DFT results

Formula & Symmetry & System & Theory & Remark & Harmonic average of the effective mass of holes over crystal directions [m_0] \\
\hline
InAl2As2Sb & Cm, no. 8 & cell parameters taken from InAl2P2Sb & mBEEF & - & 0.221 \\
RbVN2 & Fd-3m, no. 227 & cell parameters taken from CsVN2 & r²SCAN & doubtful & 0.289 \\
CsSnF3 & R3c, no. 161 & cell parameters taken from CsPbF3 & GGA-PBEsol & - & 0.886 \\
ScBr2I & C2/m, no. 12 & - & vdW-DF & doubtful & 2.025 \\